| Crystal | Symmetry | System | Functional | Electron injection barrier from rutile TiO2 calculated with HSE06 [eV] | HSE06 hole injection barrier from rutile TiO2 [eV] | Lowest energy barrier for charge injection from rutile-phase TiO2 with the HSE06 hybrid functional [eV] |
|---|---|---|---|---|---|---|
| AlWO4 | C2/m | (110) surface, against: TiO2 | band alignment (HSE06, as a correction to r2SCAN+rVV10) | 0.76 | -1.79 | -1.79 |